The reaction SiHCl3(g) → SiHCl2* + Cl* (dissociative adsorption; SiHCl2 goes to the As atom and Cl to the Si atom) at the two atoms of one dimer (bare Si and bare As) on H/Si(001)-(2×1), H-covered everywhere but the reaction site (2.36 nm² cell) was studied in HSE06-D3(BJ)//r2SCAN+rVV10 with a ωB97M-V cluster correction (remark: r2SCAN+rVV10 missed its lab check on barriers), where its surface reaction barrier from the adsorbed reactant, E_act equals 1.03 eV, its E_TS − E(separated reactants) equals 0.56 eV and its E_a,overall (largest energy increase from any state to a later one) equals 1.03 eV.
Within scalar-relativistic r2SCAN, the Kr + Tc system (two neutral atoms in free space) (lowest electronic state found) is found to have an E(HOMO) at a distance of 0.3 Å of -4.71 eV, an E(HOMO) at a distance of 0.35 Å of -1.00 eV, an E(HOMO) at a distance of 0.4 Å of -2.32 eV, an E(HOMO) at a distance of 0.45 Å of -5.22 eV, an E(HOMO) at a distance of 0.5 Å of -5.45 eV and an E(HOMO) at a distance of 0.6 Å of -4.83 eV.
Within HSE06 (relaxed in HSE06), oxygen vacancy in 2:1:2 amorphous In-Ga-Zn oxide (In:Ga:Zn cation ratio) (mean over samples) (remark: a learned potential made the glass; not checked against measurements) is found to have an E_m (long-range, from the deepest site), q = +2 of 1.42 eV.
Within ωB97M-V//ωB97X-D3(BJ), electron-impact ion-pair formation from gas-phase SiCl2(CO) giving SiCl(CO)⁺ and Cl⁻ (remark: not checked against measurements) is found to have a reaction threshold energy from thermochemistry at 0 K of 7.68 eV.
Within PBEsol + defect scattering theory, gold dialuminide (AuAl2) (space group Fm-3m) (remark: not checked against measurements; this defect holds the excess only above a site fraction of about 3e-09 at 400 °C; spin-orbit coupling would change it) is found to have a residual resistivity per at.% excess Au in the dilute limit, with Au_Al antisite defects of 4.62 μΩ-cm.
Ir(acac) adsorbed on Ir(111) (acac: acetylacetonate) was studied in rev-vdW-DF2, where its longest intra-adsorbate C-O bond length equals 1.36 angstrom.
SrZrO3 perovskite ((001) film at -1% biaxial strain, space group P21/m, pseudocubic axes a ≤ b, single domain at 0 K and fixed strain) was studied in LDA (remark: not checked against measurements), where its ΔD/(ε_0 ΔE) normal to the film between E = ±1 MV/cm equals 33.3, its through-thickness polarization induced by a 1 MV/cm field equals 2.86 μC cm⁻² and its out-of-plane W_st at 1 MV/cm equals 1.44 J/cm³.
Within r2SCAN+rVV10, titanium-doped Hf0.5Zr0.5O2 in the polar Pca2_1 phase, Ti on 18.8% of cation sites (stress-free, one quasi-random Hf13Zr13Ti6O64 cell, lowest unconstrained path found for polarization reversal in 32 formula units) is found to have a V‡ per cation site of 33.16 Å³ and a calculated electronic band gap (at the transition state) of 3.4 eV.
An O atom (bonded to 1 In and 3 Zn; 4.00 Å from the defect) at interstitial H (charge +1; as a hydroxyl; nearest metals Zn at 2.5 Å, Zn at 2.5 Å, Zn at 2.6 Å, Zn at 2.7 Å and Ga at 3.2 Å) in amorphous indium gallium zinc oxide with an atomic ratio of In:Ga:Zn = 1:1:4 was studied in r2SCAN (remark: such values missed their lab check; a learned potential made the glass), where its ¹⁷O C_Q equals -2.71 MHz and its η_Q equals 0.14.
Within ωB97M-V/C-PCM//B3LYP-D4, Ge–Ge scission by NH3 in aqueous media (germanium modeled as the Ge(GeH3)(OH)2–GeH3 cluster) (3 further explicit waters, etchant at 1 mol/L, direct path with no adduct) (remark: this method missed its lab check; the change with temperature is unreliable; ωB97M-V's barriers for Ge and SiGe are far above those from measured etch rates) is found to have a common logarithm of the transition-state theory (TST) rate per bond per second in 1 molar etchant at 80 °C of -8.6.
a free-standing (-101) slab of monoclinic (P21/c) ZrO2 with 8 cation layers (with 3 HCl taken up on each face per 35 Å² cell) was studied in r2SCAN on r2SCAN+rVV10 geometries (remark: not checked against measurements), where its surface energy σ (mean of both faces, relative to the crystal and free HCl at 0 K) equals -0.3 J m⁻², its relative energy ΔE taking the bulk m-phase (P21/c) and isolated HCl at 0 K as zero equals -83.9 meV per cation and its adsorption energy per HCl relative to the bare film (negative if favorable) equals -1.302 eV.
Within a collision-limit estimate on r2SCAN-D4//PBE0-D3(BJ), the gas-phase reaction InH3(PH3) → InH3 + PH3 (remark: not checked against measurements) is found to have a log10 of an upper bound on the high-pressure rate constant in s⁻¹ at 200 °C of 10.9, a log10 of an upper bound on the high-pressure rate constant in s⁻¹ at 300 °C of 11.7 and a log10 of an upper bound on the high-pressure rate constant in s⁻¹ at 400 °C of 12.3.